r2SCAN meta-GGA predicts that Ir in Fm-3m (uniaxial tension along [100] superimposed on a constant hydrostatic pressure of 8 GPa, other stress components relaxed, stress and strain relative to the hydrostatic state) (remark: past the first instability in r2SCAN) has a transverse strain (perpendicular to the load and to [010], at 27.5% tensile strain) of -5.6 %, a transverse strain (perpendicular to the load and to [010], at 30% tensile strain) of -6.0 % and a transverse strain (perpendicular to the load and to [010], at 32.5% tensile strain) of -6.4 %. r2SCAN meta-GGA gives an ordered substitutional alloy with Be occupying 1/8 of the Al sites in AlN in P63mc (WZ structure, P3m1 Al7BeN8 cell, charge state q = 0, tension ∥ [0001], other σ_ij = 0) a transverse strain (along [2-1-10], at 1% tensile strain) of -0.3 %, a transverse strain (along [2-1-10], at 2.5% tensile strain) of -0.7 %, a transverse strain (along [2-1-10], at 5% tensile strain) of -1.2 %, a transverse strain (along [2-1-10], at 7.5% tensile strain) of -1.5 %, a transverse strain (along [2-1-10], at 8.8% tensile strain) of -1.7 % and a transverse strain (along [2-1-10], at 10% tensile strain) of -1.8 %. r2SCAN meta-GGA gives Au in Fm-3m (tensile axis ∥ [100], all other σ_ij = 0) a transverse strain (perpendicular to the load and to [010], at 1% tensile strain) of -0.5 %, a transverse strain (perpendicular to the load and to [010], at 2.5% tensile strain) of -1.1 %, a transverse strain (perpendicular to the load and to [010], at 5% tensile strain) of -2.1 % and a transverse strain (perpendicular to the load and to [010], at 7.5% tensile strain) of -3.0 %. r2SCAN meta-GGA gives Rh in Fm-3m (uniaxial tension along [100] superimposed on a constant hydrostatic pressure of 4 GPa, other stress components relaxed, stress and strain relative to the hydrostatic state) (remark: run without spin, though a magnetic state lies lower at the highest stress) a transverse strain (perpendicular to the load and to [010], at 1% tensile strain) of -0.3 %, a transverse strain (perpendicular to the load and to [010], at 2.5% tensile strain) of -0.7 %, a transverse strain (perpendicular to the load and to [010], at 5% tensile strain) of -1.4 %, a transverse strain (perpendicular to the load and to [010], at 7.5% tensile strain) of -2.0 % and a transverse strain (perpendicular to the load and to [010], at 10% tensile strain) of -2.5 %. r2SCAN meta-GGA gives an ordered substitutional alloy with Bi occupying 1/16 of the Si sites in Si in Fd-3m (charge-neutral Si15Bi cell with F-43m symmetry, under [111] uniaxial tensile stress, remaining stresses zero) a transverse strain (along [1-10], at 1% tensile strain) of -0.2 %, a transverse strain (along [1-10], at 2.5% tensile strain) of -0.6 %, a transverse strain (along [1-10], at 5% tensile strain) of -1.1 %, a transverse strain (along [1-10], at 7.5% tensile strain) of -1.4 %, a transverse strain (along [1-10], at 10% tensile strain) of -1.6 % and a transverse strain (along [1-10], at 12.5% tensile strain) of -1.8 %. r2SCAN meta-GGA predicts that SiO2 in P3121 (α-quartz, uniaxial compression along [10-10], all other stress components relaxed) has a transverse strain (along [-12-10], at 0.8% compressive strain) of 0.1 %, a transverse strain (along [-12-10], at 2% compressive strain) of 0.3 %, a transverse strain (along [-12-10], at 4% compressive strain) of 0.7 %, a transverse strain (along [-12-10], at 6% compressive strain) of 0.9 %, a transverse strain (along [-12-10], at 8% compressive strain) of 1.3 % and a transverse strain (along [-12-10], at 10% compressive strain) of 1.7 %. r2SCAN+rVV10 gives MoS2 in P63/mmc (2H polytype, in tension along [2-1-10], other stresses relaxed) (remark: the structure may change to another form before the highest stress) a transverse strain (perpendicular to the load and to [0001], at 20% tensile strain) of -7.9 %, a transverse strain (perpendicular to the load and to [0001], at 22.5% tensile strain) of -9.7 % and a transverse strain (perpendicular to the load and to [0001], at 25% tensile strain) of -11.9 %. r2SCAN meta-GGA gives C in Fd-3m (under a constant hydrostatic pressure of 4 GPa, in tension along [100], other stresses relaxed, stress and strain counted from the hydrostatic state) a transverse strain (along [010], at 15% tensile strain) of -0.4 %, a transverse strain (along [010], at 17.5% tensile strain) of -0.3 %, a transverse strain (along [010], at 20% tensile strain) of 0.0 %, a transverse strain (along [010], at 22.5% tensile strain) of 0.2 %, a transverse strain (along [010], at 25% tensile strain) of 0.5 % and a transverse strain (along [010], at 27.5% tensile strain) of 0.8 %. r2SCAN meta-GGA gives GaN in P63mc (wurtzite, uniaxial tension along [0001], all other stress components relaxed) a transverse strain (along [2-1-10], at 1% tensile strain) of -0.2 %, a transverse strain (along [2-1-10], at 2.5% tensile strain) of -0.4 %, a transverse strain (along [2-1-10], at 5% tensile strain) of -0.8 %, a transverse strain (along [2-1-10], at 7.5% tensile strain) of -1.1 %, a transverse strain (along [2-1-10], at 10% tensile strain) of -1.2 % and a transverse strain (along [2-1-10], at 12.5% tensile strain) of -1.3 %. r2SCAN meta-GGA predicts that GaAs in F-43m (uniaxial tension along [111] superimposed on a constant hydrostatic pressure of 8 GPa, other stress components relaxed, stress and strain relative to the hydrostatic state) has a transverse strain (along [1-10], at 15% tensile strain) of -2.5 %, a transverse strain (along [1-10], at 17.5% tensile strain) of -2.7 %, a transverse strain (along [1-10], at 20% tensile strain) of -2.8 %, a transverse strain (along [1-10], at 21.4% tensile strain) of -2.9 %, a transverse strain (along [1-10], at 22.5% tensile strain) of -3.0 % and a transverse strain (along [1-10], at 23.8% tensile strain) of -3.0 %. r2SCAN meta-GGA gives WSi2 in I4/mmm (C11b structure, under a constant hydrostatic pressure of 8 GPa, in tension along [100], other stresses relaxed, stress and strain counted from the hydrostatic state) a transverse strain (perpendicular to the load and to [010], at 1% tensile strain) of -0.1 %, a transverse strain (perpendicular to the load and to [010], at 2.5% tensile strain) of -0.3 %, a transverse strain (perpendicular to the load and to [010], at 5% tensile strain) of -0.6 %, a transverse strain (perpendicular to the load and to [010], at 7.5% tensile strain) of -1.0 %, a transverse strain (perpendicular to the load and to [010], at 10% tensile strain) of -1.3 % and a transverse strain (perpendicular to the load and to [010], at 12.5% tensile strain) of -1.5 %. r2SCAN meta-GGA gives MoSi2 in I4/mmm (C11b phase, under uniaxial tensile stress along [100]) (remark: past the first instability in r2SCAN) a transverse strain (perpendicular to the load and to [010], at 15% tensile strain) of -1.6 %, a transverse strain (perpendicular to the load and to [010], at 16.4% tensile strain) of -1.7 %, a transverse strain (perpendicular to the load and to [010], at 17.5% tensile strain) of -1.8 %, a transverse strain (perpendicular to the load and to [010], at 18.1% tensile strain) of -1.8 %, a transverse strain (perpendicular to the load and to [010], at 18.8% tensile strain) of -1.8 % and a transverse strain (perpendicular to the load and to [010], at 20% tensile strain) of -1.6 %. r2SCAN meta-GGA predicts that TiN in Fm-3m (compressive loading in the [110] direction, uniaxial stress state) (remark: past the first instability in r2SCAN) has a transverse strain (perpendicular to the load and to [001], at 26% compressive strain) of 17.6 %, a transverse strain (perpendicular to the load and to [001], at 26.5% compressive strain) of 18.4 %, a transverse strain (perpendicular to the load and to [001], at 27% compressive strain) of 19.6 % and a transverse strain (perpendicular to the load and to [001], at 28% compressive strain) of 20.9 %. r2SCAN meta-GGA gives Ta in Im-3m (uniaxial tension along [111] superimposed on a constant hydrostatic pressure of 4 GPa, other stress components relaxed, stress and strain relative to the hydrostatic state) (remark: the structure may change to another form before the highest stress; past the first instability in r2SCAN) a transverse strain (perpendicular to the load and to [1-10], at 22.5% tensile strain) of -6.2 %, a transverse strain (perpendicular to the load and to [1-10], at 25% tensile strain) of -6.7 %, a transverse strain (perpendicular to the load and to [1-10], at 27.5% tensile strain) of -7.1 %, a transverse strain (perpendicular to the load and to [1-10], at 30% tensile strain) of -7.5 %, a transverse strain (perpendicular to the load and to [1-10], at 32.5% tensile strain) of -8.0 % and a transverse strain (perpendicular to the load and to [1-10], at 35% tensile strain) of -8.4 %. r2SCAN meta-GGA predicts that RuAl in Pm-3m (in tension along [111], other stresses relaxed) (remark: run without spin, though a magnetic state lies lower at the highest stress; past the first instability in r2SCAN) has a transverse strain (along [1-10], at 30% tensile strain) of -7.2 %. r2SCAN meta-GGA gives an ordered alloy with Si on 1 of 2 Ge sites in Ge in Fd-3m (neutral GeSi cell of symmetry F-43m, in tension along [111], other stresses relaxed) a transverse strain (along [1-10], at 1% tensile strain) of -0.1 %, a transverse strain (along [1-10], at 2.5% tensile strain) of -0.3 %, a transverse strain (along [1-10], at 5% tensile strain) of -0.6 %, a transverse strain (along [1-10], at 7.5% tensile strain) of -0.8 %, a transverse strain (along [1-10], at 10% tensile strain) of -1.0 % and a transverse strain (along [1-10], at 12.5% tensile strain) of -1.1 %.